First-principles data

With optB88-vdW//r2SCAN+rVV10, we obtain for the reaction [C2H5O]* + Ru(chd)(CO)3 → [C2H5O]Ru(chd)(CO)2* + CO (Ru(chd)(CO)3 = tricarbonyl(1,3-cyclohexadiene)ruthenium) at a full inhibitor layer of ethanol (bound by EtOH → C2H5O* + ½ H2; 5.7 per nm²) on bare Ru(0001) surface (1.57 nm² of surface per supercell) (remark: not checked against measurements; a spectator ligand has slipped on or left its metal) a reaction energy with the products still adsorbed, referenced to the separated reactants of -0.20 eV and a reaction energy including product desorption, relative to the separated reactants of 1.22 eV.
Calculations on the dissociation of adsorbed Si2H6 into 2 adsorbed SiH3 on Mo(110) with 2.9 preadsorbed (CH3)3CN per nm² (slab area 1.75 × 10⁻¹⁴ cm² per cell) with rev-vdW-DF2 (remark: not checked against measurements; it may split as it lands; an adsorbed state may be short-lived) yield a reaction energy with each species adsorbed separately of -3.67 eV.